Computed values

tetragonal SnGe2Si (I-42d)
functional: HSE06
calculated E_g (direct): 1.06 eV

La2NdO4 (P3m1), (0001) surface
functional: r2SCAN
surface energy γ: 0.1 J/m^2

monoclinic HfTaSe4 (P2/m)
functional: r2SCAN+D4
mean atomic volume: 24 Å³ per atom

trigonal BaSr2As2 (P-3m1)
functional: r2SCAN
density: 4.21 g/cc
energy above the convex hull of competing phases: -8 meV per atom
atomization energy per atom: 3.63 eV/atom

monoclinic NaMgWN3 (C2/m)
functional: r2SCAN
density: 5.76 g/cc
atomization energy per atom: 4.91 eV/atom

dimorphite (As4S3) (Pnma)
functional: HSE06
calculated E_g (direct): 2.71 eV
calculated band gap in the presence of spin-orbit coupling: 2.70 eV

monoclinic Ti8Nb3SbO26 (P2/m)
functional: r2SCAN+U
shear modulus of elasticity: 66 GPa
Young's modulus E: 176 GPa

W4Sb3As3Te2Se6 (P3)
functional: r2SCAN+rVV10
density: 7.27 g/cc
atomization energy per atom: 4.30 eV/atom